DFT results

Task: estimate the TASK result for AlGaP₂ (space group No. 115) ((001) biaxial strain, ε = -1%).
Answer: mean electron effective mass 0.49 electron masses